Computed values

ωB97X-D3(BJ) gives the gas-phase addition MoO2I2 + H2O → MoO(OH)2I2 a q_Hirshfeld(Mo) in the product of 0.81 e.